| compound | case | theory | remark | result |
|---|---|---|---|---|
| amorphous InGaZnO$_{4}$ | O atom (bonded to 1 In, 1 Ga and 1 Zn; 3.08 Å from the defect) at an O vacancy holding two H (charge 0; as two H on metals; the missing O was bonded to 2 In, 1 Ga and 1 Zn; nearest metals Ga at 2.1 Å, In at 2.2 Å, Zn at 2.3 Å, In at 2.5 Å and Zn at 3.2 Å) | HSE06 on r2SCAN geometries | such values missed their lab check; a learned potential made the glass | quadrupole coupling C_Q of ¹⁷O 6.14 MHz |
| amorphous ternary oxide containing indium and zinc in a mole ratio of 1 to 1 | O atom (bonded to 2 In and 2 Zn; 2.78 Å from the defect) at an O vacancy holding one H (charge +1; as H on metal; the missing O was bonded to 1 In and 3 Zn; nearest metals Zn at 1.9 Å, Zn at 2.0 Å, Zn at 2.2 Å, In at 2.4 Å and Zn at 3.0 Å) | r2SCAN | such values missed their lab check; a learned potential made the glass | quadrupole coupling C_Q of ¹⁷O -2.21 MHz; field-gradient asymmetry η 0.82 |
| a-In–Ga–Zn–O with cation ratio In:Ga:Zn = 4:2:3 | O atom (bonded to 2 In and 1 Ga; 3.65 Å from the defect) at interstitial H (charge -1; as a hydroxyl; nearest metals Ga at 2.2 Å, Zn at 2.2 Å, Ga at 2.5 Å, Zn at 2.6 Å and In at 3.1 Å) | LAK on r2SCAN geometries | such values missed their lab check; a learned potential made the glass; metals trap two of the electrons, and in HSE06 such forms are almost never as stable as charge +1; includes a lasting rearrangement of the glass | quadrupole coupling C_Q of ¹⁷O 3.31 MHz |